Computed values

GaN, complex of substitutional Li on the Ga site and a N-site vacancy, charge 0, spin 1/2, about Cs symmetry, nucleus: Ga with 4 N at 1.94 to 1.97 Å, 3.08 Å from the atom with the most spin, mean of 2 alike | DD-PBE0 on HSE06 geometries (remark: this charge is never the stable one; rough, as it's sensitive to the k-mesh; the isotropic part lacks core polarization) | ⁶⁹Ga isotropic hyperfine coupling: 29.1 MHz | b(⁶⁹Ga) (axial hf term, A∥ = a + 2b): 1.57 MHz
beta-Ga2O3, substitutional Ag on the Ga site, charge 0, spin 1, on the Ga site with 6 O at a mean 2.00 Å, about Cs symmetry, nucleus: Ga with 6 O at 1.93 to 2.09 Å, 3.13 Å from the atom with the most spin, mean of 2 alike | PBEsol on HSE06 geometries (remark: the isotropic part lacks core polarization) | ⁶⁹Ga isotropic hyperfine coupling: -14.9 MHz | b(⁶⁹Ga) (axial hf term, A∥ = a + 2b): 0.12 MHz